DFT results

r²SCAN run on amorphous ternary oxide containing indium and gallium in a mole ratio of 1 to 2, Ga atom (bonded to 4 O; to 5 O without the defect; 2.92 Å from the defect) at an O vacancy (charge 0; the missing O was bonded to 3 Ga; nearest metals Ga at 1.5 Å, In at 2.2 Å, Ga at 2.8 Å, Ga at 2.9 Å and Ga at 3.4 Å) (remark: not checked against measurements; a learned potential made the glass; with the core hole its sign may differ) finished: initial-state ΔBE(Ga 1s) vs. the Ga mean in the defect-free film = 0.57 eV, Ga 1s binding energy shift in the initial-state approximation, relative to the same atom without the defect = 0.20 eV